Computed values

Crystal  Symmetry  Method  Result
ZrTa5  Cmmm  LDA  calculated band gap 0.00 eV
Y2LiSi2  No. 127  r2SCAN  formation energy -0.72 eV per atom
SnPtS3Se  No. 8  LDA  hole mass (harmonic mean over directions) 0.430 m_e
SrAgLiSi2  No. 119  PBEsol  lowest optical phonon at the zone centre (negative if imaginary) 109.5 cm⁻¹; resistivity from phonons at 300 K (in the basal plane) 16.73 μΩ cm; resistivity from phonons at 300 K (along c) 11.73 μΩ cm; electron-phonon coupling constant λ 0.293; electrons' mean free path at 300 K 11.11 nm